Si(111), with one OH on each top Si atom, ordered monolayer of the aminosilane C8H21NSi (O-H* + R-SiMe2(NMe2) → O-SiMe2R* + HNMe2, R = butyl) | optB88-vdW on rev-vdW-DF2 geometries (remark: this kind of calculation missed its lab check) | grafting density giving the lowest per-molecule energy (of 2.23, 2.61 and 3.13) 2.23 molecules/nm²
the reaction CH3C(C)O* → CH3CC* + O* on Si-terminated MnP-type RhSi(011) (axes b < a < c) precovered with 15.2 Si per nm², 1.58 nm² cell | harmonic transition-state theory on optB88-vdW//rev-vdW-DF2 (remark: the same calculation in rev-vdW-DF2 missed its lab check on clean surfaces' barriers; the barrier may be too high, as the path starts above the reactants' lowest state; the surface itself rearranges) | log10 of the site-normalized backward rate constant in s⁻¹ at unit coverages, 300 °C -3.3
diffusion of the Ta vacancy along the (10-11) twin boundary in WC-type TaN | r2SCAN (remark: not checked against measurements) | barrier height for diffusive migration along [1-210] 2.22 eV | barrier height for diffusive migration along [10-1-2] 3.93 eV | lowest activation energy for migration along the boundary minus that in the bulk 0.16 eV | migration barrier in the easiest direction minus the bulk's, plus the segregation energy -0.91 eV
pristine (010) facet of Pnma NiSi (smallest lattice constant b), I atom (bonded to Si) of intact adsorbed SiI4, at a coverage of 0.89/nm² | r2SCAN+rVV10 (remark: the thin slab distorts; the surface is metastable, as it has a lower form; partly dissociated, with a bond stretched by over 18%; at best metastable, as a reacted form is lower) | length of the I–Si bond 2.48 Å | height relative to the topmost heavy atom of the surface before adsorption 4.4 Å
gaseous BCl2(NiPr2)⁻, doublet, anion of: dichloro(diisopropylamino)borane | ωB97X-D3(BJ) (remark: the ion is at best metastable) | minimum center–ligand bond length r(B–Cl) 1.885 Å | maximum B–Cl distance (central atom to ligand) 1.924 Å | distance between B and N 1.465 Å | Cl-B-Cl bond angle 108 ° | minimum Cl-B-N angle 114 ° | largest ∠Cl–B–N 115 °
α-cristobalite SiO2(101) surface with 2.4 OSi(CH3)3 and 2.4 OH groups per nm², N atom (in a molecule with no bond to the surface; bonded to 2 C and Zr; one of 4 alike) of intact adsorbed Zr(NEtMe)4, at a coverage of 0.61/nm² | r2SCAN ΔSCF on r2SCAN+rVV10 geometries (remark: its lab check passed, but had no case like this; one of several forms of this termination) | N 1s BE (vs. E_vac of the adsorbate-free surface, one-point calibration to experiment) 401.86 eV
monoclinic O2Zr, Ta-Sc pair (Ta_Zr–Sc_Zr), charge +1, spin 1/2, about C1 symmetry, nucleus: Sc with 7 O at 2.06 to 2.27 Å, part of the defect, 2.14 Å from the atom with the most spin | r2SCAN on HSE06 geometries (remark: transition-metal guests' couplings missed their lab check) | isotropic component of the ⁴⁵Sc hyperfine interaction -15.7 MHz | anisotropic hyperfine constant b of ⁴⁵Sc (A∥ = a + 2b) 0.37 MHz
HfHCl3 + H2 → HfH2Cl2 + HCl (gas-phase protonolysis) | collision-limit rate theory on ωB97M-V//ωB97X-D3(BJ) (remark: this method missed its lab check on rates; no saddle was found, and the real rate may be far lower) | log10 of an upper limit on the reaction probability per collision at 100 °C in the high-pressure limit -26.4 | log10 of an upper limit on the reaction probability per collision at 200 °C in the high-pressure limit -20.6 | log10 of an upper limit on the reaction probability per collision at 300 °C in the high-pressure limit -16.9 | log10 of an upper limit on the reaction probability per collision at 400 °C in the high-pressure limit -14.2
ZnO (zinc oxide), substitutional Tc impurity at the Zn site, charge +2, spin 1/2, about Cs symmetry, nucleus: O with 1 Tc at 1.90 Å and 3 Zn at 2.05 to 2.10 Å, 1.9 Å from the atom with the most spin, mean of 2 alike | HSE06 (remark: the ground state is unsure) | isotropic hyperfine parameter a for ¹⁷O 0.63 MHz | ¹⁷O anisotropic HFCC A_aniso (A∥ = A_iso + 2A_aniso) -4.38 MHz | ¹⁷O quadrupole coupling constant 4.30 MHz | quadrupolar asymmetry parameter η_Q 0.42 | Voronoi spin population of the atom 0.012 electrons
underdense amorphous InGaZnO4 of density 5.24 g/cm³, Ga atom (neighbours O at 1.84, 1.84 and 1.89 Å; nearest metal Zn at 2.83 Å; 1.85 Å from the defect) with the most spin in its sphere at an O vacancy holding one H (charge 0; as H on metal; the missing O was bonded to 2 In, 1 Ga and 1 Zn; nearest metals Zn at 1.7 Å, Ga at 1.9 Å, In at 2.3 Å, In at 2.6 Å and In at 3.9 Å) | HSE06 on r2SCAN geometries (remark: not checked against measurements; a learned potential made the glass; this method's Ga and In couplings were 30 to 70% too small in two measured radicals; the isotropic part lacks core polarization; this form is never the stable one in HSE06) | ⁶⁹Ga isotropic hyperfine coupling constant 1651 MHz | principal value of A(⁶⁹Ga) with the smallest magnitude 1588 MHz | intermediate-magnitude principal value of the ⁶⁹Ga hyperfine tensor 1589 MHz | principal ⁶⁹Ga hyperfine coupling constant of largest magnitude 1775 MHz
isolated Ag adatom on strained Ta(110) (in-plane ε_xx = ε_yy = −3%) | transition-state theory on PBEsol with r2SCAN+rVV10's prefactor (remark: not checked against measurements) | site-to-site jump frequency per path along the easiest direction at 25 °C 2.7e+07 s⁻¹ | site-to-site jump frequency per path along the easiest direction at 100 °C 2.2e+08 s⁻¹ | site-to-site jump frequency per path along the easiest direction at 250 °C 2.6e+09 s⁻¹ | site-to-site jump frequency per path along the easiest direction at 400 °C 9.9e+09 s⁻¹
perovskite SrZrO3 with 2 N for O and 1 O vacancy in 8 formula units, lowest arrangement found, stress-free, space group P1, pseudocubic axes a ≤ b ≤ c | PBEsol on r2SCAN+rVV10 geometries (remark: not checked against measurements) | mean Born dynamical charge of oxygen in the a direction -2.90 e | average Born effective charge of O along the b axis -2.64 e | average c-axis Born charge of oxygen -2.85 e | mean Born dynamical charge of nitrogen in the a direction -1.95 e | average Born effective charge of N along the b axis -3.57 e | average c-axis Born charge of nitrogen -3.52 e
interstitial Cl in a non-crystalline In-Ga-Zn mixed oxide (In:Ga:Zn = 3:1:1 by moles of metal), site where the -1 charge state is a chloride anion, Cl coordinated to one Ga at 2.47 Å and two In at 2.68 and 2.92 Å, E_F at the conduction band edge, with respect to 1/2 Cl2 | r2SCAN (remark: a learned potential made the glass; not checked against measurements; one site in one model) | formation energy at charge -1 -0.14 eV
single Fe adatom at a close-packed step on vicinal Au(100) | RPBE (remark: the same calculation in r2SCAN+rVV10 missed its lab check on barriers) | upper-terrace surface diffusion activation energy, hop mechanism 0.899 eV | step-edge diffusion barrier (hopping along the step's foot) 0.481 eV | energy barrier for an adatom at the upper step edge to hop down to the lower terrace 1.041 eV | additional step-edge barrier for hopping down, taken as descent saddle energy minus terrace saddle energy 0.166 eV | activation energy for step descent via the exchange mechanism, starting at the upper edge 0.130 eV | Schwoebel barrier for exchange at the step edge (descent saddle less terrace saddle) -0.745 eV
AlN, layered hexagonal, buckling suppressed by constraint, cation-site dopants Zn (16.7%) and Ti (16.7%), pinned to the wurtzite polymorph's (0001) surface mesh, biaxial in-plane strain of -1%, cation disorder from a single Al32Zn8Ti8N48 SQS | r2SCAN+rVV10 | N effective coordination number 3.4 | average bond length of N 1.831 Å
Zn on Ru's site in amorphous Ru50Zr50, mean over sites | PBEsol on r2SCAN geometries (remark: the same calculation in r2SCAN missed its lab check; a learned potential made the glass; some hops differ from the host atom's; sites were chosen for an easy hop of the host's atom) | ΔQ relative to Ru self-diffusion (ΔE_m − E_b, vacancy mechanism, E_b > 0 for attraction) 0.11 eV
the reaction SiH3Cl* → SiH3* + Cl* on Si-terminated NiSi2(111) precovered with 7.8 CO per nm², 1.15 nm² cell | RPBE//rev-vdW-DF2 (remark: the surface itself rearranges; the layer rearranges into a lower form than its reference; an adsorbed state may be short-lived; the layer has a lower arrangement that the search missed; counts from the reactant's rearranged layer; the top may be too high, as its layer is in a higher form than the reactant's; the layer is metastable; the reactant is unbound in this method, so this means little) | E_TS − E_IS, with the adsorbed reactant as initial state 1.24 eV
decomposition of NH3* into NH2* and H* over Ru(0001) with MeCp preadsorbed at 1.9 × 10¹⁴ cm⁻², slab cell with a surface area of 1.59 nm² | r2SCAN+rVV10//rev-vdW-DF2 (remark: the same calculation in rev-vdW-DF2 missed its lab check on clean surfaces' barriers) | E_TS − E_IS, with the adsorbed reactant as initial state 1.08 eV | reverse barrier referenced to the products adsorbed separately 1.54 eV
aqueous cleavage of the Si-O bond of Si(OH)2-O in the ring Si(OH)2O(SiH2O)3 (a cluster model of SiO2) by HF with H3PO4, 3 extra explicit H2O, [preassociated etchant] = 1 M, associative mechanism | r2SCAN-D4/SMD//B3LYP-D4 (remark: this method missed its lab check; in ωB97M-V/SMD it lies below a neighboring minimum, so is no barrier from that side) | free energy of the second transition state (Si–O bond breaking and hydrogen transfer) with respect to the isolated reactants at 25 °C 37.5 kJ/mol
reaction Rh(hfac)(CO)2* + O* → Rh(CF3C(O)CC(CF3)O)(CO)2* + OH* on Rh(111) precovered with 7.6 O per nm², 1.57 nm² cell, hfac: hexafluoroacetylacetonate | rev-vdW-DF2 (remark: the layer has a lower arrangement that the search missed; the barrier may be too high, as the path starts above the reactants' lowest state; the layer rearranges into a higher form than its reference, and a lower one may exist; the search may have missed a lower arrangement of the layer) | C-H bond length in the transition state (breaking bond) 1.48 Å | hydrogen-oxygen distance in the activated complex (bond being formed) 1.17 Å | absolute value of the transition-state imaginary frequency, frozen slab 1336 1/cm | transition-state net Bader charge of the adsorbate -0.95 e | ZPE(TS) − ZPE(reactant state) -0.21 eV
AlN (aluminum nitride), H-Ca pair (H_i–Ca_Al), charge -1, spin 1/2, about Cs symmetry, nucleus: Ca with 4 N at 2.19 to 2.24 Å and 1 H at 2.27 Å, part of the defect, 2.27 Å from the atom with the most spin | r2SCAN on HSE06 geometries (remark: this charge is never the stable one) | ⁴³Ca quadrupolar coupling constant C_Q -0.79 MHz | Voronoi spin population of the atom 0.000 electrons
Ta(H3SiO4)2(OH)4⁻ (aq), octahedral, singlet, ligand bound by 2 O, protonated at O ×6; ligand, in any protonation state: silicate | ωB97M-V/SMD//B3LYP-D4 with no outer waters | minimum Ta–O(ligand) Wiberg bond order 0.69 | max Ta–O(ligand) WBI 0.70 | lowest Ta–OH Wiberg bond index 0.68 | largest Wiberg index between tantalum and any coordinated OH⁻ 0.85
zinc-blende GaP (F-43m), Pt on Ga's site | r2SCAN with HSE06 band edges (remark: a charge may not be stable) | lowest thermodynamically stable charge state -3 e
amorphous In-Zn-O with In:Zn = 2:1, Zn atom (bonded to 4 O at 1.88 to 2.08 Å), melt-quench model no. 4, without defects | HSE06 on r2SCAN geometries (remark: such values missed their lab check; a learned potential made the glass) | ⁶⁷Zn quadrupole coupling C_Q (eQV_zz/h) 22.9 MHz
HfZrO4 (hafnium zirconium oxide) (Pc), vacancy-Ga pair (V_O–Ga_Hf), polar orthorhombic phase, Hf and Zr in alternate (001) planes, charge -2, spin 1/2, on the O site with 2 Hf and 1 Zr at a mean 2.11 Å, about C1 symmetry, nucleus: O with 1 Hf at 2.02 Å, 1 Ga at 2.04 Å and 1 Zr at 2.15 Å, 4.19 Å from the atom with the most spin | DD-PBE0 on HSE06 geometries | isotropic hyperfine parameter a for ¹⁷O -16.8 MHz | ¹⁷O anisotropic HFCC A_aniso (A∥ = A_iso + 2A_aniso) -1.89 MHz | ¹⁷O quadrupole coupling constant -2.31 MHz | Voronoi spin population of the atom 0.017 electrons
GaF3(01-12) with a single GaF3 unit added, ligand transfer F* + SiCl4 → Cl* + SiFCl3, which hands Cl to the added Ga atom (originally bonded to 6 F), 2.01 nm² slab cell | rev-vdW-DF2//r2SCAN+rVV10 (remark: r2SCAN+rVV10 missed its lab check on barriers; includes a rearrangement after desorption; the barrier may be largely the molecule's release from another site) | overall barrier including desorption (largest rise from any state to a later one) 0.68 eV
A-type La2O3, O-Zr pair (O_i–Zr_La), most stable configuration of each charge state | r2SCAN (remark: not checked against measurements) | relaxation volume for q = +1, E_F at the VBM 3.7 Å3 | ΔV_rel (q = +1, E_F = E_C) 4.0 Å3 | biaxial strain coefficient of the formation energy ((001) plane, tensile strain positive) in charge state +1, Fermi energy at the valence-band maximum 75 meV/% | lowest slope of formation energy vs. tensile strain among defect orientations, uniaxial stress along [100], charge +1, Fermi level at the valence band maximum -30 meV/% | max ∂E_form/∂ε for [100] uniaxial stress, tension positive, maximum taken over orientations, charge state q = +1, ε_F = VBM 69 meV/%
Ge(100)-p(2×2) (clean, buckled dimers), band of the symmetric C-H stretch of CH2 bonded to C and N (the higher in wavenumber of 2 such; 2 modes per cell) at the reacting site after the step Hf(NEtMe)4 → Hf(NEtMe)3* + NEtMe*, 1.3 nm² per periodic cell | PBEsol (remark: another conformer than in r2SCAN+rVV10; the product may have lower forms) | intensity-weighted band centre (harmonic) 2897 1/cm
gaseous SnH3(OMe), name: trihydrido(methoxo)tin | binary-encounter-Bethe (BEB) theory on Hartree-Fock orbitals with an ωB97M-V threshold (remark: this method missed its lab check) | peak total electron-impact ionisation cross-section 9.24 Å²
4H-CSi (P63mc), F-As pair (F_C–As_Si), 4H polytype, charge +1, spin 1/2, on the hexagonal site of Si and the quasi-cubic site of C, about C1 symmetry, nucleus: C with 4 Si at 1.87 to 1.89 Å, 4.62 Å from the atom with the most spin | r2SCAN on HSE06 geometries | Voronoi spin population of the atom 0.013 electrons
clean Mo(110) surface, band of the antisymmetric deformation of CH3 bonded to three Mo (the higher in wavenumber of 2 such; one mode per cell) at the reacting site after the step InMe3 → InMe2* + Me*, 1.1 nm² per periodic cell | rev-vdW-DF2 (remark: such values missed their lab check in r2SCAN+rVV10; the product may have lower forms) | harmonic wavenumber 1291 1/cm
hydroxylated monoclinic HfO2(001) slab carrying 7.6 bridging OH groups per square nanometer, band of the O-H stretch of hydrogen-bonded OH bonded to two Hf (the lower in wavenumber of 2 such; one mode per cell) at the reacting site after the step O-H* + O-HfCl3* → (O)2HfCl2* + HCl (earlier: HfCl4 binds at O-H and loses Cl as HCl; one surface proton had also moved), 1.1 nm² per periodic cell | rev-vdW-DF2 (remark: not checked against measurements; the product may have lower forms) | IR intensity per cell from the dynamic dipole normal to the surface 1.1 km/mol